First-principles data

DFT (r2SCAN) run on BiGeF₇ (P2₁) finished: principal EFG component Vzz at the Bi site = 15.1 ×10²¹ V/m², Bi-site field-gradient asymmetry parameter = 0.94, size of the Bi NMR quadrupolar coupling CQ = 154 MHz, highest Bi NQR frequency = 23.7 MHz, principal EFG component Vzz at the Ge site = 0.77 ×10²¹ V/m², Ge-site field-gradient asymmetry parameter = 0.53
DFT (r2SCAN) run on Ta₂Zn₃Al intermetallic (P6₃/mmc) finished: size of the Zn NMR quadrupolar coupling CQ = 8.89 MHz, highest Zn NQR frequency = 2.60 MHz, principal EFG component Vzz at the Al site = 1.63 ×10²¹ V/m², Al-site field-gradient asymmetry parameter = 0.00, size of the Al NMR quadrupolar coupling CQ = 5.80 MHz, highest Al NQR frequency = 1.74 MHz
hybrid DFT (HSE06) run on FeGaF₅ (iron gallium fluoride) (Immm) finished: highest Fe on-site moment magnitude within atom-centered spheres = 3.42 μB
DFT (r2SCAN) run on K₂PaF₆ (potassium protactinium fluoride) (P-62m) finished: average atomic basin volume of potassium from Bader analysis = 18.3 Å^3, average atomic basin volume of protactinium from Bader analysis = 16.0 Å^3, average atomic basin volume of fluorine from Bader analysis = 14.5 Å^3
r²SCAN shifted to the HSE06 gap run on SmTb2YN4 (P2/m) finished: long-wavelength limit of the optical refractive index n∞ = 3.20, high-frequency dielectric constant = 10.3, refractive index at 589 nm = 2.86, long-wavelength birefringence = 0.011, birefringence at 589 nm = 0.002, direct absorption onset at α = 1 μm⁻¹ = 1.00 eV
DFT (r2SCAN) run on Sr₂AgFe₂N₃ (strontium silver iron nitride) (C2/c) finished: elastic modulus c46 = -10.4 GPa
DFT (r2SCAN) run on Cu₂MnGaSe₄ (copper manganese gallium selenide) (I-42m) finished: d ln μ/d ln V of the magnetic moment μ = 0.49, bulk modulus (K) = 65.2 GPa
DFT (r2SCAN) run on CaRhAs (P-62m) finished: absorption cross section per particle volume (C_abs/V) for a small sphere immersed in water, 400 to 700 nm = 23 μm²/μm³, absorption cross section per particle volume (C_abs/V) for a small sphere immersed in water, 700 to 1350 nm = 6.2 μm²/μm³